DFT results

V2MoPd, (110) film, about 11 Å thick, with Ni for the outermost Pd | PBEsol | density of states within about 0.2 eV of the Fermi level: 1.112 states/eV per atom
trigonal CoNiCuAl2 [P3m1], (11-20) surface, thickness t = 5.9 Å | PBEsol | density of states within about 0.2 eV of the Fermi level: 0.733 states/eV per atom
trigonal Hf3ZrS7Te [P3m1] | r²SCAN+D3(BJ) (remark: doubtful) | density of states within about 0.4 eV of the Fermi level: 0.162 states/eV per atom
Ti2NbCN2 [I4mm], (110) surface, 6.4 Å film | PBEsol (remark: doubtful) | density of states within about 0.2 eV of the Fermi level: 0.420 states/eV per atom